Simulation summary

Q: What does MACE-MPA-0 (machine-learned potential) give for CuAg (I41/amd)?
A: The bulk modulus B is 102 GPa.